- amorphous In-Ga-Zn-O (In:Ga:Zn = 2:1:1), metal with a share of the trapped electrons at an O vacancy (charge 0): r2SCAN ΔSCF (remark: not checked against measurements; a learned potential made the glass; some sites may ionize in a larger cell) core-level Zn 2p binding-energy shift (relative to its element's mean in the defect-free film, mean over 6 sites where that is Zn) 0.13 eV, core-level Zn 2p binding-energy shift (relative to its element's mean in the defect-free film, lowest of 6 sites where that is Zn) -0.31 eV, core-level Zn 2p binding-energy shift (relative to its element's mean in the defect-free film, highest of 6 sites where that is Zn) 0.50 eV, scatter (1σ) of the core-level Zn 2p binding-energy shift (over 6 sites where that is Zn) 0.33 eV
- single interstitial La atom in a-Al3O3N, charge state +3, E_F at midgap, averaged over the lowest-energy site of each cell: PBEsol on r2SCAN geometries (remark: not checked against measurements; a learned potential made the glass) solution energy (against bulk La) -2.28 eV, solution energy (against a free La atom) -7.02 eV
- wurtzite GaN, complex formed by a F atom occupying a N lattice site and a Sc atom occupying a Ga lattice site, charge +2, atom: F with 1 Sc at 2.09 Å and 3 Ga at 2.19 to 2.31 Å, part of the defect: PBEsol ΔSCF on r2SCAN geometries (remark: such values missed their lab check, which had only other elements) core-level F 1s binding-energy shift (relative to F on N's site at charge +2) 0.47 eV
- InGaZnO4 in a low-density amorphous state at 5.24 g/cm³, O atom (bonded to 1 In, 1 Ga and 2 Zn; 3.17 Å from the defect) at an O vacancy with one H 4.2 Å away (charge -1; as H on metal; the missing O was bonded to 2 In and 1 Zn; the metals nearest to the vacant site are In at 1.6 Å, In at 1.8 Å, Zn at 2.2 Å, Zn at 2.6 Å and In at 3.4 Å): DFT-r2SCAN (remark: such values missed their lab check; a learned potential made the glass; metals trap two of the electrons, and in HSE06 such forms are almost never as stable as charge +1) quadrupole coupling C_Q of ¹⁷O 3.12 MHz, field-gradient asymmetry η 0.55
- amorphous In-Ga-Zn-O (In:Ga:Zn = 2:1:2), Ga atom (bonded to 4 O; 3.56 Å from the defect) at an O vacancy holding one H (charge +1; as H on metal; the missing O was bonded to 1 In, 1 Ga and 1 Zn; nearest metals Ga at 1.9 Å, Zn at 2.2 Å, Zn at 2.7 Å, In at 3.0 Å and Ga at 3.7 Å): DFT-r2SCAN (remark: not checked against measurements; a learned potential made the glass; without the cell's charged background, about 0.2 eV higher per unit of positive charge; with the core hole its sign may differ) initial-state Ga 1s binding-energy shift (relative to its element's mean in the defect-free film) 0.10 eV, initial-state Ga 1s binding-energy shift (relative to the same atom without the defect) 0.01 eV
- Sn impurity at the Σ9 (221)[1-10] symmetric tilt grain boundary in face-centered cubic Rh, area per solute atom of 0.87 nm²: DFT-PBEsol (remark: the same calculation in r2SCAN missed its lab check) segregation energy from a substitutional site in bulk Rh (negative if bound) (most stable site) -0.29 eV
- decomposition of adsorbed TaI2 to adsorbed TaI and adsorbed I on aluminum-terminated Al3Ta(110) with 17.2 preadsorbed aluminum atoms per square nanometer, in-plane cell area 1.4 nm²: harmonic transition-state theory on optB88-vdW//rev-vdW-DF2 (remark: the same calculation in rev-vdW-DF2 missed its lab check on clean surfaces' barriers; the surface itself rearranges; an adsorbed state may be short-lived; the products may have a lower form, or attract) log10 of the backward rate constant in s⁻¹ (300 °C, per site at unit coverages) 12.7
- (0001) face of beta-Si3N4 bearing 6.0 fluorine atoms and 6.0 NH groups per square nanometer, etch step (*N)2(*NH)SiF + HF(g) + HF(g) → (*N)(*NH)SiF2 + *NH + HF(g) (HF breaking the Si-N back bond (to *N), with a second HF as the proton's relay), simulation cell of 1.50 nm²: HSE06-D3(BJ)//r2SCAN+rVV10 with a CCSD(T) cluster correction (remark: not checked against measurements; a better way to the gas may need less; the product has a lower form) desorption energy of the gaseous product 0.28 eV
- H2(a) → 2 H(a) over Ir(211) predosed with F to 14.6 atoms/nm², in-plane cell area 1.09 nm²: RPBE//rev-vdW-DF2 (remark: the layer has a lower arrangement that the search missed; the layer rearranges into a higher form than its reference, and a lower one may exist; getting through the layer probably has a higher barrier; the clean surface's value is doubtful; it binds differently on the clean surface) energy of the transition state less that on the clean surface, both relative to the gas 0.40 eV
- alpha-Al2O3, interstitial Al, spin-polarized, total moment 0 μB at charge state +3 and 1 μB at charge state +2: DFT-r2SCAN (remark: one charge is never the lowest (negative U); from an extrapolated curve; such barriers missed their lab check, and real ones can be far lower) classical capture barrier from the configuration-coordinate curves (electron capture at charge +3) 0.31 eV, Marcus capture barrier (electron capture at charge +3) 0.30 eV, Marcus capture barrier (hole capture at charge +2) 0.81 eV
- cubic Sc2O3, Mg atom occupying a Sc lattice site, Sc site type: 6 × O at mean 2.12 Å, spin polarization 1 μB at q = 0 and 0 μB at q = -1, metastable minimum used for q = -1: DD-r2SCAN (remark: the same atoms are lower as another defect) transition level above valence band (0/-1) 1.35 eV, transition level below conduction band (0/-1) 5.36 eV
- monoclinic HfO2 [P2_1/c, monoclinic], complex formed by a Sr atom occupying a Hf lattice site and Li in an interstitial position, spin-polarized, total moment 1 μB at charge state +2 and 0 μB at charge state +1: DFT-HSE06 (remark: such energies were too low in their lab check) vertical emission energy if radiative (electron capture at charge +2) 4.04 eV
- bare Cu(111) surface, reaction Cl* + SiH3* → SiH3Cl (ligand's removal by a reducing agent's fragment; following SiH3Cl → SiH3* + Cl*; the grafted Si is bonded to three Cu of the surface), A = 0.88 nm² per surface cell: transition-state theory on r2SCAN+rVV10 (remark: not checked against measurements; a lower path may exist; the products lie above the transition state) log10 of the rate constant of crossing the barrier in s⁻¹ (100 °C) -0.8, log10 of the rate constant of crossing the barrier in s⁻¹ (200 °C) 1.9, log10 of the rate constant of crossing the barrier in s⁻¹ (300 °C) 3.6, log10 of the rate constant of crossing the barrier in s⁻¹ (400 °C) 4.9
- PH3 on mono-Br-terminated Si(100)-(2×1), both dimer atoms carrying one Br each, intact molecule, surface coverage 0.85 nm^-2: rev-vdW-DF2//r2SCAN+rVV10 (remark: not checked against measurements) adsorption energy (negative if bound) -0.16 eV
- amorphous In-Ga-Zn-O (In:Ga:Zn = 1:1:4), O atom (bonded to 2 In and 2 Zn; 3.01 Å from the defect) at an O vacancy (charge 0; the missing O was bonded to 1 In, 1 Ga and 2 Zn; nearest metals Ga at 1.6 Å, Zn at 1.7 Å, In at 2.1 Å, Zn at 2.6 Å and Ga at 3.3 Å): DFT-r2SCAN (remark: such values missed their lab check; a learned potential made the glass) quadrupole coupling C_Q of ¹⁷O -2.25 MHz, field-gradient asymmetry η 0.75
- rhombohedral Ga2O3 [R-3c, rhombohedral], corundum lattice, stretched along [2-1-10] with full lateral and shear relaxation: DFT-r2SCAN (remark: on a k-mesh that may miss the band edges) calculated band gap (at 0% tensile strain) 3.46 eV, calculated band gap (at 1% tensile strain) 3.39 eV, calculated band gap (at 2.5% tensile strain) 3.28 eV, calculated band gap (at 5% tensile strain) 3.08 eV, calculated band gap (at 7.5% tensile strain) 2.85 eV, calculated band gap (at 10% tensile strain) 2.59 eV